Computed values

an O vacancy with added F near the interface of SiO2 on the polar faces of 4H-SiC, 3.1 Å into the amorphous SiO2 from interface 1, the Si face, (0001), of 4H-SiC against SiO2 by r2SCAN (remark: one site in one model; shallow levels aren't counted) => thermodynamically stable charge state with E$_{F}$ at the 4H-SiC valence band maximum 1 e, stable charge state for E$_{F}$ at the 4H-SiC conduction band minimum -1 e